DFT results

1. ScPSe2S2(010) surface (P-1, #2), top layer Se, then S: r2SCAN+rVV10 tensile surface stress τ averaged over in-plane directions 0.3 N/m
2. AlB2-type YB2 (P6/mmm), (10-11) surface, ending in B over Y: DFT-r2SCAN surface energy per unit area 1.80 J m⁻²
3. C7H10Al3FNO12P3 (P-1, #2): r2SCAN+rVV10 with HSE06 band edges (remark: only lower bounds) p-type pinning energy E_pin(p) − E_VBM 2.72 eV
4. ordered Cd0.5Zn0.5Te (I-42d, #122), point defect Vac_Te, at the allowed chemical potentials that minimize its formation energy: r2SCAN+rVV10 with HSE06 band edges formation energy (EF = Eg/2) 1.79 eV
5. K2PdSe2 (Immm), (001) surface, ending in K over PdSe2: r2SCAN+rVV10 surface energy per unit area 0.52 J m⁻²
6. Y3ScAg4 (P4/mmm), (001) surface, ending in Y over Ag: DFT-r2SCAN electron work function 3.39 eV
7. Tb4N2Se3 (C2/m, #12), neutral point defect Vac_N, μ_N at the N-rich limit: DFT-r2SCAN E_form 3.68 eV
8. RbI3 (Pnma, #62): r2SCAN+rVV10 with HSE06 band edges (remark: only lower bounds) p-type pinning energy E_pin(p) − E_VBM 0.06 eV